First-principles data

Within r2SCAN+rVV10 with HSE06 band edges, PtSn₂ (111) on top of Ag₂BaGeS₄ (100) (remark: this method failed a lab check: a barrier's change between two metals on one substrate) is found to have an electron injection barrier of 1.03 eV and a hole injection barrier of 0.596 eV.
Within a dielectric-dependent hybrid+SOC, β-Al0.5Ga1.5O3/β-Al0.75Ga1.25O3 on β-Al0.5Ga1.5O3(−201) (remark: this method failed a lab check: barrier for holes) is found to have a valence band offset of the first layer with respect to the second layer of 0.0891 eV.
Within r2SCAN+rVV10 with HSE06 band edges, F-43m InP(110) on F-43m LiZnP(110) is found to have a valence band offset of the film with respect to the substrate of -0.460 eV and a conduction band offset of the film with respect to the substrate of -0.930 eV.
Within r²SCAN, the (001) face of MoPt2-type VPt₂ is found to have a γ_surf of 2.19 J/m².
Within r2SCAN+rVV10, rhombohedral MoS₂ (0001) on tetragonal GeO₂ (110) is found to have a work of interfacial separation of 0.355 J/m², a shortest nearest-neighbour distance across the interface of 3.03 Å and an interface dipole potential of -0.116 eV.
Within HSE06+SOC, the interface of InAlSb (In fraction 0.6875) with InSb on a (001) InSb substrate is found to have a conduction band offset of the second layer with respect to the first layer of -0.314 eV, a valence band offset of the first layer with respect to the second layer of -0.0568 eV, a calculated Eg(first layer) of 0.448 eV and a calculated Eg(second layer) of 0.0771 eV.
Within r2SCAN+rVV10 with HSE06 band edges, the hexagonal GaN (112̄0)/Ca₃Ti₂O₇ (110) heterojunction, coincidence cell 3 is found to have a valence band offset of the film with respect to the substrate of 1.35 eV and a conduction band offset of the film with respect to the substrate of 0.520 eV.
Within r2SCAN+rVV10, NiSb (101̄0) on RuAl₂ (101) is found to have a shortest nearest-neighbour distance across the interface of 2.64 Å and an interface dipole potential of -0.0497 eV.